DFT results

We ran DFT-HSE06 on Cl2LiRb [Cmcm] and found that its theoretical bandgap energy is 6.56 eV.
We ran DFT-r2SCAN on Al2CdTe4 [P-3m1] and found that its vertical energy spacing from the valence band edge to the next band below is 0.58 eV, its closest approach in energy of the next band to the lowest conduction band in the vicinity of the CBM is 0.40 eV, its minimum VB1–VB2 splitting over states near the VBM is 0.00 eV and its r2SCAN mean in-plane electron effective mass m_e* is 0.21 m0.
When Na2TiO3 [C2/c] is calculated with DFT-HSE06, the volume per atom is 10.9 Å³/atom.
Experimentally, SrBr2 (P4/n) has a density of 4.22 g/cm³ (288 to 298 K) and a cohesive energy of 271.8 kcal/mol (298 K). When beta-strontium bromide is calculated with r²SCAN+rVV10, the density ρ is 4.14 g/cm³, the E_compound − E_competing phases is 19 meV per atom and the cohesive energy of the solid is 4.04 eV per atom.
We ran DFT-r2SCAN on FeZr3 [C2/m] and found that its total magnetic moment per atom is 0.00 Bohr magnetons per atom.
We ran DFT-r2SCAN on Ca2MgP2 [Cmc21] and found that its E_form is -1.25 eV per atom.
We ran DFT-r2SCAN on BaBr2Cl2Pb [Pc] and found that its E_form is -2.00 eV per atom.
When double perovskite Ba2YBiO6 [Fm-3m] is calculated with a calculation of effective masses (r²SCAN on HSE06's structure, without spin-orbit coupling), the lowest hole effective mass in any crystal direction is 2.18 m0, the maximum eigenvalue of the hole effective-mass tensor is 2.18 m0, the vertical energy spacing from the valence band edge to the next band below is 0.00 eV, the closest approach in energy of the next band to the lowest conduction band in the vicinity of the CBM is 2.16 eV and the minimum VB1–VB2 splitting over states near the VBM is 0.00 eV.